Zn diffusion along the coincidence interface between Rh (111) and the Al-terminated (0001) face of α-Al2O3 (matched at 3:1 surface cells, rotated by 30°, Al2O3 strained by -2.2% and -2.2%) was studied in PBEsol (remark: the same calculation in r2SCAN missed its lab check; an idealized interface; the cell's two interfaces act on each other across the thin layer), where its migration energy of the substitutional zinc–rhodium vacancy complex along [-101] equals 1.74 eV and its migration energy of the substitutional zinc–rhodium vacancy complex along [1-21] equals 1.74 eV.